{"formula": "RaSnF6", "sg": "R-3", "xc": "DFT (r2SCAN)", "energy of formation [eV/atom]": -3.35}